Crystal  Space group  System  Method  Remark  Result
AlGa$_3$InAs$_2$Sb$_3$  Cm, no. 8  at p = 1.5 GPa  HSE  without LO-TO splitting  top zone-centre optical mode 340 cm-1
Al$_3$Ru  P4/nmm, no. 129  -  PET-OMat-S (machine-learned potential)  -  ΔH$_f$ -0.43 eV/atom
CSi$_{11}$  Pmm2, no. 25  -  PET-OMAD-S (machine-learned potential)  without LO-TO splitting  top zone-centre optical mode 707 cm-1
L12 CuPt$_3$  Pm-3m, no. 221  -  r²SCAN  doubtful  average Fermi velocity 4.231 10⁵ m/s
CuPtLaCa  P3m1, no. 156  -  DFT-LDA  -  mean atomic volume 23.6 Å^3/atom
VNbZrN$_3$  P-3m1, no. 164  -  optB86b-vdW  -  ΔH$_f$ -1.39 eV/atom
Ga$_4$Nb$_3$Ta  Cm, no. 8  -  PET-MAD-S 1.6 (machine-learned potential)  -  ΔH$_f$ -0.37 eV/atom
Al$_6$BAs$_7$  R3m, no. 160  -  PET-OMat-S (machine-learned potential)  -  mean atomic volume 22.2 Å^3/atom